DFT results

Crystal; Space group; Theory; Result
Hg1 Pr1 Rb1 Te3; Cmcm, #63; r2SCAN+rVV10; "a-axis electron effective mass 0.20 m_e; electron effective mass along c 0.30 m_e; electron effective mass along [010] 0.35 m_e"
Cu1 F6 Na1 Pb1; P312, #149; r2SCAN; "ab-plane effective electron mass 6.5 m_e; electron effective mass along c 4.4 m_e"
B5 Ba2 Li1 O10; P2₁/m, #11; r2SCAN; "effective mass m_n* for electrons 6° away from the a axis 0.59 m_e; effective electron mass at 6° to the ab-plane normal 0.99 m_e; electron effective mass along [010] 1.1 m_e"
Ba5 Cu2 S6; Pbam, #55; r2SCAN+rVV10; "electron effective mass along c 0.28 m_e; a-axis electron effective mass 0.68 m_e; electron effective mass along [010] 0.77 m_e"
C22H24N2O8; P-1; r2SCAN+rVV10; a-axis electron effective mass 2.0 m_e
Br2 Cl2 Fr2 Pb1; I4/mmm, #139; r2SCAN+rVV10; "ab-plane effective electron mass 0.28 m_e; electron effective mass along c 3.2 m_e"
C₄H₁₈Cl₆Hg₃N₂O₂S₂; P1̄, #2; r2SCAN+rVV10; "conduction-band effective mass at 25° from [110] 0.92 m_e; conduction-band effective mass at 27° from [011] 1.2 m_e; conduction-band effective mass at 13° from [101] 2.5 m_e"
Br1 Cl1 I1 O1 Ta1; C2/m, #12; r2SCAN+rVV10; "conduction-band effective mass at 15° from [101] 1.9 m_e; conduction-band effective mass at 4° from [101̄] 4.5 m_e; electron effective mass along [010] 6.6 m_e"
Mg1 O6 Rh2 Ru1; R3, #146; r2SCAN; "ab-plane effective electron mass 3.5 m_e; electron effective mass along c 2.1 m_e"
La2 O8 S2 Ta3; Pnnm, #58; r2SCAN; "a-axis electron effective mass 1.8 m_e; electron effective mass along c 3.6 m_e"
Na2Pr4O2Cl9; P21/m; r2SCAN; "electron effective mass along [010] 3.6 m_e; effective mass m_n* for electrons 4° away from the a axis 7.7 m_e; effective electron mass at 4° to the ab-plane normal 24 m_e"
Nb2 Si1 Te4; P2₁/c, #14; r2SCAN+rVV10; "effective mass m_n* for electrons 3° away from the a axis 0.28 m_e; electron effective mass along [010] 0.39 m_e; effective electron mass at 3° to the ab-plane normal 1.6 m_e"
Cl7 Na2 Rb1 Sn2; Imm2, #44; r2SCAN+rVV10; "a-axis electron effective mass 0.42 m_e; electron effective mass along c 0.84 m_e; electron effective mass along [010] 19 m_e"
C₃H₅N₄NaO₆; P2₁/c, #14; r2SCAN+rVV10; "electron effective mass m_e* at 2° from c 11 m_e; CB effective mass m_e* at 2° from the a* direction 23 m_e"
Cs2 F4 Np1 O2; C2/m, #12; r2SCAN; electron effective mass along [010] 16 m_e
C₁₀H₁₂Br₁₀S₈; P1̄, #2; r2SCAN+rVV10; "electron effective mass m_e* at 24° from c 0.35 m_e; effective mass m_n* for electrons 23° away from the a axis 47 m_e"
O5 Sr2 U1; P2₁/c, #14; r2SCAN; a-axis electron effective mass 12 m_e
Cr1 N1 O5 Ta2; Cm, #8; r2SCAN+U; "electron effective mass along [010] 0.75 m_e; electron effective mass m_e* at 3° from c 1.0 m_e; CB effective mass m_e* at 3° from the a* direction 5.1 m_e"
Cl6 Mg1 Tl1 V1; C2/c, #15; r2SCAN+U+rVV10; "conduction-band effective mass at 21° from [101] 2.3 m_e; electron effective mass along [010] 5.4 m_e; conduction-band effective mass at 19° from [101̄] 6.4 m_e"
TlFeF6; P-31c; r2SCAN+U; "ab-plane effective electron mass 0.87 m_e; electron effective mass along c 0.66 m_e"
Bi1 C1 F1 O3; P6̄2m, #189; r2SCAN; "ab-plane effective electron mass 2.2 m_e; electron effective mass along c 0.47 m_e"
As2 Na3 Sb1 Sr3; P6̄2m, #189; r2SCAN+rVV10; "ab-plane effective electron mass 0.36 m_e; electron effective mass along c 0.13 m_e"
S3 Sm1 Tm1; Pnma, #62; r2SCAN; "electron effective mass along [010] 0.35 m_e; electron effective mass along c 0.39 m_e; a-axis electron effective mass 0.43 m_e"
Br1 I3 Ru1; P2₁/m, #11; r2SCAN+rVV10; "electron effective mass along [010] 0.81 m_e; conduction-band effective mass at 8° from [101] 0.95 m_e; conduction-band effective mass at 5° from [101̄] 2.1 m_e"
As1 Cl6 Co1 Rb1; C2, #5; r2SCAN+U+rVV10; electron effective mass along [010] 23 m_e
Na3ErV2O8; P21/c; r2SCAN; "a-axis electron effective mass 2.1 m_e; electron effective mass along [010] 2.2 m_e; electron effective mass perpendicular to the ab plane 4.2 m_e"
RbPtPaSe3; Cmcm; r2SCAN+rVV10; a-axis electron effective mass 4.5 m_e
K3Y3ZrSe8; R-3m; r2SCAN+rVV10; "ab-plane effective electron mass 0.63 m_e; electron effective mass along c 1.9 m_e"
cadmium dolomite (Mg₀.₅Cd₀.₅CO₃); -; r2SCAN; "ab-plane effective electron mass 0.64 m_e; electron effective mass along c 6.3 m_e"
Ba2 H3 I1; P3̄m1, #164; r2SCAN; "ab-plane effective electron mass 0.50 m_e; electron effective mass along c 0.49 m_e"
C₁₃H₂₀Br₂N₄Ni; P1̄, #2; r2SCAN+rVV10; conduction-band effective mass at 2° to the b direction 34 m_e
thorium germanate (ThGeO₄); I4₁/amd, #141; r2SCAN; "ab-plane effective electron mass 0.71 m_e; electron effective mass along c 0.38 m_e"